Calculated properties

At the PBE level, EuSi2 (I41/amd) shows a total magnetic moment per atom of 2.28 μB/atom.